Computed values

the gas-phase dissociation InMeBr⁻ → InBr⁻ + CH3 was studied in ωB97M-V//ωB97X-D3(BJ) (remark: not checked against measurements), where its ΔE_diss(0 K) equals 2.27 eV.

Within r²SCAN, an In atom (bonded to 6 O; 3.05 Å from the defect) at interstitial H (charge -1; as a hydroxyl; nearest metals In at 2.4 Å, In at 2.5 Å, Ga at 2.8 Å, In at 2.9 Å and In at 3.0 Å) in amorphous In-Ga-O with In:Ga = 1:1 (remark: not checked against measurements; a learned potential made the glass; it may ionize in a larger cell; metals trap two of the electrons, and in HSE06 such forms are almost never as stable as charge +1; includes a lasting rearrangement of the glass; without the cell's charged background, about 0.2 eV higher per unit of positive charge; with the core hole its sign may differ) is found to have an In 1s binding energy shift without final-state effects, relative to the In average in the defect-free film of -0.01 eV and an initial-state In 1s core-level binding energy shift relative to the same atom in the defect-free structure of -0.18 eV.

the aqueous conversion of [TaO(C2HO4)(C2O4)(H2O)2] (pentagonal bipyramidal, singlet, ligand bound by 4 carboxyl O, protonated at carboxyl O) to [Ta(C2O4)2(OH)(H2O)] (octahedral, singlet, ligand bound by 4 carboxyl O) (balanced by liquid water; ligand, in any protonation state: oxalate) was studied in LC-ωPBE-D3(BJ)/SMD//B3LYP-D4 with no outer waters (remark: not checked against measurements), where its standard free energy change ΔG° at 25 °C equals -3.5 kJ/mol.

The reaction Cl* + H* → HCl(g) (recombinative desorption) at neighbouring atoms of two dimers in one row (Si-Cl and Si-H) on Si(001)-(2×1) with H on the surrounding sites and one Sb atom in the nearest non-bonded equivalent top-layer site (bare Sb (no H), cell area 2.36 nm²) was studied in RPBE//r²SCAN+rVV10 (remark: r2SCAN+rVV10 missed its lab check on barriers), where its Ea equals 2.69 eV, its reverse barrier from the adsorbed products equals -0.18 eV and its ΔE‡_overall, largest rise from any state to a subsequent one, desorption step included equals 2.88 eV.